Computed values

the Th-Ir-Al compound ThIr₂Al₂ [P4/nmm, tetragonal] was studied in r2SCAN, where its density equals 12.06 g/cm³, its energy above competing phases equals 31 meV/atom, its cohesive energy equals 6.47 eV/atom and its states at Fermi level equals 0.76 per eV per atom.